Simulation summary

Q: What does MACE-MPA-0 (machine-learned potential) give for monoclinic ordered In0.5Ga0.5P0.5As0.5 [Pc] (P1 ordering, 50% unlike pairs)?
A: The formation energy is -0.31 eV/atom.

Q: What does SevenNet-0 (machine-learned potential) give for cubic Sr2HfFeO6 [Fm-3m] (-0.8% (001) biaxial strain)?
A: The energy relative to the unstrained cell is -0.574 meV/atom and the mean in-plane stress, positive in tension is 0.500 GPa.

Task: estimate the SevenNet-0 (machine-learned potential) result for hexagonal SrTiRu6Si4 [P6/mmm].
Answer: volume 16.0 Å³/atom

Q: What does PBE+D3(BJ) give for tetragonal Na5NF2 [P4/mmm] (pressurized to 12 GPa)?
A: The volume is 13.1 Å³/atom.